Calculated properties

BaFe(PO₄)(OH) [P2₁2₁2₁]; r2SCAN+U; density ρ: 4.56 g/cm3
Sc₅NbN₆ [C2/m]; DFT (r2SCAN); ρ × λ (worst axis): 16.4 ×10⁻¹⁶ Ω m²